We ran DFT (PBEsol) on (0001) cleavage through a layer of substitutional Ni on Co sites in cobalt [P63/mmc, hexagonal] (Ni coverage 4.78 atoms nm⁻² or 1 per 4 primitive 1×1 cells, no net cell charge, cleavage through a 1.98 Å interlayer gap) and found that its traction (at a rigid opening of 2.2 Å) is 5.95 GPa. We ran DD-r2SCAN on a Fe_i center in α-quartz silica [P3221, trigonal] (M_tot = 3 μ_B at q = -1, M_tot = 2 μ_B at q = -2, metastable state at q = -2) (remark: from an extrapolated curve; such values missed their lab check) and found that its relaxation energy (charge -2, from the geometry of charge -1) is 2.65 eV. When an O atom (bonded to 1 In, 1 Ga and 1 Zn; 3.85 Å from the defect) at interstitial H (charge -1; as H on metal; nearest metals Zn at 1.8 Å, Zn at 2.0 Å, Ga at 2.0 Å, Ga at 2.8 Å and Zn at 3.1 Å) in amorphous InGaZnO4 (cooled at 3 K/ps) is calculated with r2SCAN meta-GGA (remark: not checked against measurements; a learned potential made the glass; usually not the lowest form at this charge; without the cell's charged background, about 0.2 eV higher per unit of positive charge; with the core hole its sign may differ), the initial-state O 1s binding-energy shift (relative to its element's mean in the defect-free film) is -0.66 eV and the initial-state O 1s binding-energy shift (relative to the same atom without the defect) is -0.22 eV. When the reaction AlCpI2* → AlI2* + (Cp)* on Al-terminated Al3Ti(110) is calculated with harmonic transition-state theory on rev-vdW-DF2 (remark: this method missed its lab check on barriers), the log10 of the forward rate constant in s⁻¹ (200 °C) is 8.2, the log10 of the forward rate constant in s⁻¹ (300 °C) is 9.0, the log10 of the forward rate constant in s⁻¹ (400 °C) is 9.6, the log10 of the backward rate constant in s⁻¹ (300 °C, per site at unit coverages) is 9.5 and the log10 of the reaction probability per collision from the gas (300 °C) is 0.0. When a C atom (in C10H8Co; bonded to H, 2 C and Co; one of 8 alike) of reacted CoCp2 (split into C10H8Co (on Ru) and 2 × H (on Ru)) on pristine RuAl(110) (θ = 1.00 nm⁻²) is calculated with r2SCAN+rVV10 (remark: other products may be lower), the bond length C-H is 1.08 Å, the shortest bond length C-C is 1.42 Å, the longest bond length C-C is 1.47 Å, the bond length C-Co is 2.03 Å and the height above the adsorbate-free surface's top heavy atom is 2.8 Å. When the reaction Ru(C2H5)* → Ru(CH3CH)* + H* on Ru(10-11) is calculated with harmonic transition-state theory on optB88-vdW//rev-vdW-DF2 (remark: the same calculation in rev-vdW-DF2 missed its lab check on barriers), the log10 of the forward rate constant in s⁻¹ (200 °C) is 5.5, the log10 of the forward rate constant in s⁻¹ (300 °C) is 6.6, the log10 of the forward rate constant in s⁻¹ (400 °C) is 7.4 and the log10 of the backward rate constant in s⁻¹ (300 °C, per site at unit coverages) is 6.5. When intact adsorbed ClF3 on amorphous HfO2 with a surface OH density of 6.7 nm⁻² (θ = 0.84 nm⁻²) is calculated with r2SCAN on r2SCAN+rVV10 geometries (remark: one small patch, and a learned potential made the glass; at best metastable, as a reacted form is lower), the shift of the vacuum level by the adsorbate (relative to the adsorbate-free surface) is 0.83 eV. We ran r2SCAN meta-GGA on Na diffusion by exchange with a vacancy in tantalum disilicide [P6222, hexagonal] (on the Si sublattice, in a pair with one Si vacancy) and found that its Bader charge of Na (in the lowest state) is 0.74 e, its magnetic moment of Na (in the lowest state) is 0.0 μB, its relaxation volume (in the lowest state) is 5.7 Å³, its shortest Na-Ta distance (in the lowest state) is 2.64 Å and its shortest Na-Si distance (in the lowest state) is 2.66 Å. When a C atom (in C6H18N3Ti; bonded to 3 H and N; one of 6 alike) of the adsorbed product of the step N-H* + Ti(NMe2)4 → N-Ti(NMe2)3* + HNMe2 on NH2/NH-terminated β-Si3N4(0001) with 6.0 NH2 nm⁻² and 6.0 NH nm⁻² (θ = 0.67 nm⁻²) is calculated with r2SCAN+rVV10 (remark: the product may have lower forms), the shortest bond length C-H is 1.09 Å, the longest bond length C-H is 1.10 Å, the bond length C-N is 1.45 Å and the height above the adsorbate-free surface's top heavy atom is 3.2 Å. When SiMe2Cl2 adsorbed on Si(100)-(2×1), with one Cl on each dimer atom (not dissociated, surface concentration 0.85E14 cm-2) is calculated with r2SCAN+rVV10, the shortest nonbonded distance from adsorbate Cl to surface Cl is 3.48 Å. We ran ωB97M-V/SMD//B3LYP-D4 on the aqueous cleavage of the Si-N bond of SiF-NH at a corner of the cage Si4(NH)6, whose other corners bear H (a cluster model of silicon nitride) by F⁻ (3 further explicit waters, etchant at 1 mol/L, associative path) (remark: this method missed its lab check; the change with temperature is unreliable; ωB97M-V's Si-N barriers are far below those from measured etch rates) and found that its Gibbs energy barrier at 80 °C (largest rise from the reactants or any minimum reached first) is 71.3 kJ/mol and its log10 of the Eyring rate per bond in s⁻¹ (80 °C, 1 mol/L of etchant) is 2.3. We ran r2SCAN + Landauer transport on the asymmetric 35.4° grain boundary (1 -4 1)/(-11 -4 5) (Σ27) in fcc Ir (remark: this method missed its lab check; a form of nearly equal energy has another resistance) and found that its specific resistance is 0.622 fΩ m², its mean electron reflection probability (incident from the (1 -4 1) grain) is 56.3 %, its mean electron reflection probability (incident from the (-11 -4 5) grain) is 55.4 % and its Landauer conductance per area is 0.8981 ×10¹⁵ S/m². We ran vdW-DF2 on AsH3 adsorbed on bare Mo(110) (coverage 0.89 per nm², intact) (remark: the same calculation in r2SCAN+rVV10 missed its lab check; at best metastable, as a reacted form is lower in r2SCAN+rVV10) and found that its adsorption energy (negative if bound) is -0.64 eV. When the gas-phase reaction Rh(acac)(C2H4)2 + H2 → RhH(C2H4)2 + Hacac (acac: acetylacetonato) is calculated with transition-state theory on ωB97M(2)//PBE0-D3(BJ) (remark: not checked against measurements; the saddle lies below the separated products; oxidative addition wasn't searched), the log10 of the rate per molecule in s⁻¹ under 100 Pa of the co-reactant (200 °C) is -9.1, the log10 of the rate per molecule in s⁻¹ under 100 Pa of the co-reactant (300 °C) is -6.7 and the log10 of the rate per molecule in s⁻¹ under 100 Pa of the co-reactant (400 °C) is -5.0. When the aqueous conversion of [VO2(C2H4O2)(H2O)3]⁺ (distorted octahedral, singlet, ligand bound by 1 carboxyl O, protonated at carboxyl O) to [VO(C2H3O2)(OH)(H2O)2]⁺ (octahedral, singlet, ligand bound by 2 carboxyl O) (balanced by liquid water; ligand, in any protonation state: acetate) is calculated with LC-ωPBE-D3(BJ)/SMD//B3LYP-D4 with no outer waters (remark: not checked against measurements), the standard Gibbs energy change at 25 °C is 8.0 kJ/mol. When the gas-phase reaction Ir(iPr-fmd)3 → Ir(iPr-fmd)2 + iPr-fmd (iPr-fmd: N,N'-diisopropylformamidinato) is calculated with r2SCAN-D4//PBE0-D3(BJ) (remark: not checked against measurements), the bond dissociation enthalpy at 298 K is 263.7 kJ/mol. When SeCl(NCO)⁺ → NCO⁺ + SeCl (gas phase) is calculated with ωB97M-V//ωB97X-D3(BJ) (remark: not checked against measurements), the dissociation energy at 0 K is 5.11 eV. When a Zn atom (neighbours O at 1.94, 1.94 and 2.00 Å; nearest metal Ga at 2.96 Å; 1.93 Å from the defect) at an O vacancy (charge +1; the missing O was bonded to 1 Ga and 2 Zn; nearest metals Ga at 1.8 Å, Zn at 1.9 Å, Zn at 2.6 Å, Zn at 2.8 Å and Zn at 2.9 Å) in amorphous GaZnO_x (Ga/Zn = 1/5) is calculated with LAK on r2SCAN geometries (remark: a learned potential made the glass; this form is never the stable one in HSE06), the net s spin on the atom (in its PAW sphere) is 0.015 electrons, the net p spin on the atom (in its PAW sphere) is 0.029 electrons and the net d spin on the atom (in its PAW sphere) is 0.015 electrons. We ran ωB97M-V with measured sublimation enthalpies on the reaction Rh(acac)(cod)(g) + 3/4 CH3OH(g) → Rh(s) + CH2CO(g) + 5 C2H4(g) + 7/4 CO(g) (acac: acetylacetonate, cod: 1,5-cyclooctadiene) (remark: this method missed its lab check) and found that its reaction enthalpy at 298 K is 4.33 eV. We ran ωB97M-V/SMD//B3LYP-D4 on the first transition state in the aqueous cleavage of the Si-Cl bond of Si(OSiH3)3-Cl (a cluster model of SiO2 with leftover Cl) by acid hydrolysis with H3O⁺ (3 further explicit waters, etchant at 1 mol/L, associative path; at this point: Si-O forms) and found that its Si-Cl Wiberg bond order (bond to the leaving group) is 0.70, its intrinsic atomic orbital charge on the central Si is 1.76 e, its intrinsic atomic orbital charge on the leaving Cl is -0.44 e and its Si-O Wiberg bond order (forming bond) is 0.20. We ran PBEsol on HSE06 geometries on the (B_Si + H_i) complex in disilicon dinitride oxide [Cmc21, orthorhombic] (charge +1, spin 1/2, about C1 symmetry, nucleus: Si with 1 O at 1.61 Å and 3 N at 1.69 to 1.80 Å, 1.8 Å from the atom with the most spin) (remark: the isotropic part lacks core polarization) and found that its isotropic ²⁹Si hyperfine coupling a is 15.0 MHz and its axial ²⁹Si hyperfine coupling b (A∥ = a + 2b) is -0.12 MHz. When the asymmetric Σ75 grain boundary (3 -4 0)/(2 -11 10) (52.2°) of Cu (fcc) with N at the interface (putative ground state, 4.17 solutes/nm²) is calculated with DFT (PBEsol) (remark: not checked against measurements; the solute changed the boundary's structure), the segregation energy from its most stable site in bulk Cu (negative if bound) (mean per solute atom) is -0.77 eV. We ran r2SCAN meta-GGA on Co diffusion by exchange with a vacancy in vanadium aluminum carbide [P63/mmc, hexagonal] (on the Al sublattice, in a pair with one Al vacancy) (remark: this method missed its lab check; diffusion in real samples may be far faster) and found that its activation energy of diffusion with equilibrium vacancies (against bulk Al) is 4.07 eV. We ran ωB97M-V//ωB97X-D3(BJ) on the gas-phase dissociation RhCp(CO)(NMe3)⁺ → Rh(CO)(NMe3)⁺ + Cp (remark: not checked against measurements; a ground state's spin is unsure) and found that its dissociation energy at 0 K is 3.44 eV. When a vacancy of Al in theta-Al2O3 [C2/m] (charge +2, spin 3/2, on the Al site with 4 O at a mean 1.77 Å, about C1 symmetry, nucleus: O with 1 O at 1.32 Å and 2 Al at 1.92 to 2.10 Å, 5.35 Å from the atom with the most spin) is calculated with r2SCAN on HSE06 geometries (remark: a lower, rearranged state exists; the state is in doubt; the ground state is unsure; in a test radical the isotropic part was over 25% off the all-electron value), the isotropic ¹⁷O hyperfine coupling a is -15.0 MHz and the axial ¹⁷O hyperfine coupling b (A∥ = a + 2b) is -18.6 MHz. We ran DD-PBE0 on F on O's site in amorphous In-Ga-Zn oxide (In:Ga:Zn = 4:2:3) (at an O site originally bonded to In at 2.09 Å, In at 2.19 Å, In at 2.24 Å, In at 2.28 Å) (remark: a learned potential made the glass; not checked against measurements; one site in one model) and found that its reaction energy of filling the O vacancy (negative if favourable) (from ½F2, charge +2 when empty and +1 when filled, Fermi level at the conduction band minimum) is -4.54 eV. When a W_i center in molybdenite (molybdenum disulfide) [P63/mmc, hexagonal] is calculated with DD-RSH-CAM (remark: a lower state may be missing; this method missed its lab check), the highest stable charge is 3 e. We ran PBE0-D3(BJ)//ωB97X-D3(BJ) on the gas-phase ligand exchange ScCl3 + SiH2I2 → ScCl2I + SiH2ClI (remark: not checked against measurements) and found that its activation enthalpy at 298 K (from separated reactants, singlet path) is 2.8 kJ/mol. We ran PBE0-D3(BJ)/SMD//B3LYP-D4 on Si-O bond breaking by OH⁻(aq) in SiO2 modeled as a Si(OH)2F-OSiH3 cluster (1 M etchant, 3 more waters treated explicitly, associative channel) (remark: this method missed its lab check; the change with temperature is unreliable) and found that its log10 of the Eyring rate per bond in s⁻¹ (80 °C, 1 mol/L of etchant) is 4.0. When a free-standing (011) film of 8 cation layers cut from polar orthorhombic (Pca21) Hf0.5Zr0.5O2 (polar axis c, Hf and Zr in alternate planes, bare, faces named by its polarization as cut) is calculated with r2SCAN+rVV10 (remark: not checked against measurements; the film left that phase as it relaxed, and what it became depends on the search), the mean bond length in cation layer 1 (counted from the polarization's positive face) is 2.110 Å, the mean bond length in cation layer 2 (counted from the polarization's positive face) is 2.136 Å, the mean bond length in cation layer 3 (counted from the polarization's positive face) is 2.116 Å, the mean bond length in cation layer 4 (counted from the polarization's positive face) is 2.124 Å, the mean bond length in cation layer 5 (counted from the polarization's positive face) is 2.124 Å and the mean bond length in cation layer 6 (counted from the polarization's positive face) is 2.116 Å. We ran RPBE//rev-vdW-DF2 on SiF2I2_ads → SiF2I_ads + I_ads on silicon-terminated tetragonal MoSi2(112) (remark: the reactant is unbound in this method, so this means little) and found that its activation barrier from the adsorbed reactant is 0.36 eV. When the gas-phase reaction MoCpH(CO)3 → MoCp(CO)3 + H is calculated with a collision-limit estimate on PBE0-D3(BJ) (remark: not checked against measurements), the log10 of an upper bound on the high-pressure rate constant in s⁻¹ (200 °C) is -13.9, the log10 of an upper bound on the high-pressure rate constant in s⁻¹ (300 °C) is -8.6 and the log10 of an upper bound on the high-pressure rate constant in s⁻¹ (400 °C) is -4.9.